Calculated properties

r2SCAN+rVV10 run on film of In(110) on CaH2(100) (remark: this method failed a lab check: work of separation) finished: work of interfacial separation = 0.51 J m-2
r2SCAN+rVV10 run on P63/m Nb3Te4(10-10) on Pnma CaTiO3(100) (remark: this method failed a lab check: work of separation) finished: work of interfacial separation = 1.32 J m-2
r2SCAN+rVV10 run on film of NiSb2(101) on V3S(110) finished: work of interfacial separation = 2.01 J m-2, minimum interfacial distance = 2.63 Å, contact potential V_c = 1.14 eV
r2SCAN+rVV10 run on film of InSe(0001) (P6_3/mmc) on Cs2PtCl6(111) finished: work of interfacial separation = 0.19 J m-2, minimum interfacial distance = 3.56 Å, interfacial dipole energy = 0.26 eV